MgF2 (110) (P4_2/mnm)/Zn2SnO4 (100) (Imma) [spinel (110)] junction, lattice match 2 by r²SCAN+rVV10 => ideal work of separation 0.951 J m⁻², minimum interfacial distance 2.01 Å, interface dipole 0.254 eV
P42/mnm ZnF2(100) on Cmcm Ta3N5(001) by r²SCAN+rVV10 => ideal work of separation 1.18 J m⁻², minimum interfacial distance 1.96 Å, interface dipole 1.29 eV
RuO2 (100) (P4_2/mnm)/BaF2 (111) (Fm-3m) junction, lattice match 3 by r²SCAN+rVV10 (remark: this method failed a lab check: work of separation) => ideal work of separation 0.734 J m⁻²
Hf (10-11) (P6_3/mmc)/ZrRu (110) (Pm-3m) junction by r²SCAN+rVV10 => ideal work of separation 3.93 J m⁻², minimum interfacial distance 2.57 Å, Φ(Hf) − Φ(ZrRu) -0.263 eV
InGaSb2 (100) (P-4m2) [zincblende (110)]/RbDyS2 (0001) (R-3m) junction, lattice match 2 by r²SCAN+rVV10 => ideal work of separation 0.181 J m⁻², minimum interfacial distance 3.53 Å, interface dipole 2.24 eV
C2/c Cu6Sn5(001) on F-43m InSb(110) by r²SCAN+rVV10 (remark: this method failed a lab check: work of separation) => ideal work of separation 1.01 J m⁻²
AgInSe2 (110) (I-42d)/CdS (110) (F-43m) junction by r²SCAN+rVV10 => ideal work of separation 0.977 J m⁻², minimum interfacial distance 2.45 Å, interface dipole 0.173 eV
SnO (001) (P4/nmm)/SrMoO4 (001) (I4_1/a) junction by r²SCAN+rVV10 => ideal work of separation 0.447 J m⁻², minimum interfacial distance 3.15 Å, interface dipole -0.0856 eV